First-principles data

Formula  Method  Remark  Average cation coordination  Bond length averaged over all bonds [Å]  Formation energy relative to the pure elements [eV per atom]
non-crystalline Nb₀.₉₂La₀.₀₈Ox  r²SCAN+rVV10  a learned potential made the glass  5.761  2.007  -2.915
non-crystalline Nb₀.₈₂Ti₀.₁₁La₀.₀₇Ox  r²SCAN+rVV10  a learned potential made the glass  5.651  2.002  -2.948